Simulation summary

ScAl2F9 (P-3m1); DFT (LDA) (remark: doubtful: it includes the strain energy of another functional's geometry); E_mix (ref. AlF3 and ScF3, both Pm-3m): 2.558 meV/atom